amorphous InGaZnO4 (cooled at 270 K/ps), In atom (bonded to 6 O; 2.80 Å from the defect) at interstitial H (charge -1; as H on metal; nearest metals Ga at 1.7 Å, Ga at 1.8 Å, Ga at 2.5 Å, In at 2.8 Å and Ga at 3.2 Å) by LAK on r2SCAN geometries (remark: such values missed their lab check, which had only other elements; a learned potential made the glass; usually not the lowest form at this charge; includes a lasting rearrangement of the glass) → ¹¹⁵In NQCC (C_Q) 169 MHz